Compound & Case & Method & Remark & Result \\
\hline
oxidation of the Si–H bond in SiH(OH)$_{2}$-H by peracetic acid in aqueous solution & 3 further explicit waters, etchant at 1 mol/L, multistep oxidation & ωB97M-V/SMD//B3LYP-D4 & this method missed its lab check; the change with temperature is unreliable & Gibbs free energy barrier at 80 °C (largest rise from the reactants or any preceding minimum) 110.3 kJ mol⁻¹; log10(k$_{Eyring}$/s⁻¹) per bond at 80 °C with 1 mol/L etchant -3.5 \\
the aqueous cleavage of the Ga-P bond of Ga(OH)2(H2O)-PH2 (a cluster model of GaP) by H3PO4 & 6 further explicit waters, etchant at 1 mol/L, a path on which the metal first binds the new group & ωB97M-V/SMD//B3LYP-D4 & this method missed its lab check; the change with temperature is unreliable; the metal has fewer neighbors than in many solids, so may react far more easily than its film; the metal may hold too few waters; ωB97M-V's barriers on metals are below measured ones & Gibbs free energy barrier at 80 °C (largest rise from the reactants or any preceding minimum) 70.1 kJ mol⁻¹; log10(k$_{Eyring}$/s⁻¹) per bond at 80 °C with 1 mol/L etchant 2.5; Gibbs free energy barrier at 160 °C (largest rise from the reactants or any preceding minimum) 71.8 kJ mol⁻¹; log10(k$_{Eyring}$/s⁻¹) per bond at 160 °C with 1 mol/L etchant 4.3 \\
aqueous cleavage of the Si-O bond of Si(C(CH$_{3}$)$_{3}$)(OH)$_{2}$-OSiH$_{3}$ (a cluster model of a low-k film or a silane's monolayer) by HF$_{2}$⁻ & 3 further explicit waters, etchant at 1 mol/L, associative path & ωB97M-V/SMD//B3LYP-D4 & this method missed its lab check; the change with temperature is unreliable & Gibbs free energy barrier at 80 °C (largest rise from the reactants or any preceding minimum) 82.5 kJ mol⁻¹; log10(k$_{Eyring}$/s⁻¹) per bond at 80 °C with 1 mol/L etchant 0.7 \\
the aqueous cleavage of the Si-Si bond of Si(SiH3)(OH)2-SiH3 (a cluster model of silicon) by water & no further explicit waters, etchant at 1 mol/L, direct path with no adduct & ωB97M-V/SMD//B3LYP-D4 & this method missed its lab check; the change with temperature is unreliable & Gibbs free energy barrier at 80 °C (largest rise from the reactants or any preceding minimum) 140.1 kJ mol⁻¹; lg(k/s⁻¹) per bond from Eyring theory in pure H2O at 80 °C -7.9; Gibbs free energy barrier at 160 °C (largest rise from the reactants or any preceding minimum) 147.7 kJ mol⁻¹; lg(k/s⁻¹) per bond from Eyring theory in pure H2O at 160 °C -4.9 \\
aqueous cleavage of the Ge-O bond of Ge(GeH3)2(OH)-OGeH3 (a cluster model of germanium's native oxide) by HF with H3O⁺ & 3 further explicit waters, etchant at 1 mol/L, its parts already together, direct path with no adduct & ωB97M-V/SMD//B3LYP-D4 & this method missed its lab check; the change with temperature is unreliable; a lower path may exist & maximum Gibbs energy rise from the reactants or any on- or off-path minimum to a later transition state at 80 °C 23.9 kJ mol⁻¹; log10(k$_{Eyring}$/s⁻¹) per bond at 80 °C with 1 mol/L pre-associated etchant 9.3 \\
the aqueous cleavage of the Si-O bond of SiH(GeH3)2-OH (a cluster model of SiGe) by HF & 3 further explicit waters, etchant at 1 mol/L, associative path & ωB97M-V/SMD//B3LYP-D4 & this method missed its lab check; the change with temperature is unreliable & Gibbs free energy barrier at 80 °C (largest rise from the reactants or any preceding minimum) 68.5 kJ mol⁻¹; log10(k$_{Eyring}$/s⁻¹) per bond at 80 °C with 1 mol/L etchant 2.7 \\
cleavage of the Si–Ge bond by aqueous OH⁻ in the SiF$_{3}$-Ge(SiH$_{3}$)$_{3}$ cluster model of SiGe & 3 further explicit waters, etchant at 1 mol/L, associative path & ωB97M-V/SMD//B3LYP-D4 & this method missed its lab check; the change with temperature is unreliable; rough, as its top isn't a saddle; ωB97M-V's barriers for Ge and SiGe are far above those from measured etch rates & Gibbs free energy barrier at 80 °C (largest rise from the reactants or any preceding minimum) 43.8 kJ mol⁻¹; log10(k$_{Eyring}$/s⁻¹) per bond at 80 °C with 1 mol/L etchant 6.4 \\
cleavage of the In–O bond by aqueous HF$_{2}$⁻ in the InF$_{2}$(H$_{2}$O)-OIn(OH)$_{2}$(H$_{2}$O) cluster model of In$_{2}$O$_{3}$ & 3 further explicit waters, etchant at 1 mol/L, a path on which the metal first binds the new group & ωB97M-V/SMD//B3LYP-D4 & this method missed its lab check; the change with temperature is unreliable; the metal has fewer neighbors than in many solids, so may react far more easily than its film; the metal may hold too few waters; ωB97M-V's barriers on metals are below measured ones; forms with a further bridge, which can be much lower, were left out & Gibbs free energy barrier at 80 °C (largest rise from the reactants or any preceding minimum) 44.4 kJ mol⁻¹; log10(k$_{Eyring}$/s⁻¹) per bond at 80 °C with 1 mol/L etchant 6.3 \\